Simulation summary

Formula; Space group; System; lab value; Method; Remark; Average electron effective mass [m0]
LiAuSe; Cmcm; -; -; r²SCAN; -; 0.41
Mg2Cd2S3Se; R-3m; -; -; PBEsol; doubtful; 0.23
Li2BaSiO4 (barium lithium orthosilicate); I-42m; ε_biax = +2% in the (100) plane, all other strains zero; -; r2SCAN+rVV10; -; 0.51
ZnSe; P42/mnm; -; ZnSe (cubic, F-43m): electron mass 0.16 m_e; PBEsol; -; 0.11
Se2S; P1; -1.2% (001) biaxial strain; -; TASK; -; 0.56
AlGa4NP4; P1; -0.8% (001) biaxial strain; -; PBEsol; doubtful; 0.34
CF4 (tetrafluoromethane); Cmc21; -; -; mTASK; -; 0.86
Sr2STe; P4/nmm; -; -; PBEsol; -; 0.22
ScIn3AlN5; Imm2; -; -; mBJ; -; 0.24
Ba4SnBr10; I4/m; -; -; PBEsol; -; 1.22
Sr4Ga6O12S; I-43m; +0.75% biaxial strain in the (001) plane; -; r²SCAN; -; 0.41
ZnSiPBi; Cc; -; -; PBEsol; -; 0.38
TlSbF8; Amm2; -; -; r²SCAN; -; 0.39
C2As2F12N2Te4; P21/c; P = 2 GPa; -; LDA; -; 1.33
KSeO4; P-1; -; -; PBEsol; -; 1.39
CClN; Pmmn; -; -; PBEsol+D3(BJ); -; 0.91
C6H6N2O2; Pna21; P = 2 GPa; -; r2SCAN+D3(BJ); doubtful: two programs disagree under rVV10; 2.63
Mg6TiS8; Fm-3m; -; -; PBEsol; -; 1.10
InSbSe3; P3m1; -; -; TASK; -; 0.33
Ag6AsPS8; Pm; -; -; PBEsol; -; 0.16
SrSc2O4; Ama2; -; -; r²SCAN; -; 0.56
Li2TeI6; R-3; -; -; HSE06+D3; -; 1.23
vacancy-ordered double perovskite cesium hexachlorostannate(IV); Fm-3m; -; -; BLYP; -; 0.77
montroydite (mercury oxide); -; -0.8% (010) biaxial strain; -; r2SCAN+D3(BJ); -; 1.02
AsS3F; Pc; -; -; GLLB-SC; doubtful; 1.22
LuGeNO2; Imma; -; -; HSE06; -; 0.71
In3GaS4; Cm; +1% (100) biaxial strain; -; rev-vdW-DF2; -; 0.12
Rb2KAg3Sb2; R-3m; -1% biaxial strain in the (10-10) plane; -; PBEsol; -; 0.32
MgMoN2; P63/mmc; +1% uniaxial deformation along [11-20]; -; GLLB-SC; -; 0.57
Sr2CdZnO2S2; P3m1; -; -; LDA+U; -; 0.26
C5H8N4O4; Cc; P = 4 GPa; -; rVV10; doubtful: two programs disagree under rVV10; 3.57
HgAl4As4Se; R3m; at the lattice parameters of HgGa4As4Se; -; PBEsol; -; 0.09